Simulation summary

formula & space group & theory & onset of direct absorption at 1 per μm [eV] & calculated onset above band gap [eV] & onset of direct absorption at 10 per μm [eV] & direct absorption at 589 nm [per μm] & efficiency of an ideal solar cell 0.5 μm thick by direct absorption [%] \\
\hline
PuCl3 & R-3 & r²SCAN+rVV10 shifted to the HSE06 gap & 3.59 & 0.13 & 3.70 & 0.00 & 0.8 \\
Cs$_{2}$Pb(OH)$_{6}$ & R$\bar{3}$, no. 148 & r²SCAN shifted to the HSE06 gap & 4.11 & 0.26 & 4.83 & 0.00 & 0.0 \\
Cs$_{3}$ClF$_{2}$ & P$\bar{3}$m1, no. 164 & r²SCAN+rVV10 shifted to the HSE06 gap & 6.50 & 0.11 & 7.31 & 0.00 & 0.0 \\
barium yttrium neptunium oxide Ba$_{2}$YNpO$_{6}$ & C2/m, no. 12 & r²SCAN shifted to the HSE06 gap & 4.62 & 1.53 & 5.63 & 0.00 & 0.8 \\
SrV$_{2}$TeO$_{8}$ & C2/m, no. 12 & r²SCAN shifted to the HSE06 gap & 2.94 & 0.36 & 3.02 & 0.00 & 4.5 \\
C$_{9}$H$_{12}$O$_{3}$S & P2$_{1}$, no. 4 & r²SCAN+rVV10 shifted to the HSE06 gap & 4.77 & 0.09 & 4.86 & 0.00 & 0.0 \\
cesium gold fluoride Cs$_{3}$AuF$_{2}$ & Pmc2$_{1}$, no. 26 & r²SCAN+rVV10 shifted to the HSE06 gap & 2.90 & 0.02 & 3.52 & 0.00 & 5.7 \\
MgGa$_{2}$GeO$_{6}$ & C2/c, no. 15 & r²SCAN shifted to the HSE06 gap & 4.19 & 0.11 & 5.49 & 0.00 & 0.0 \\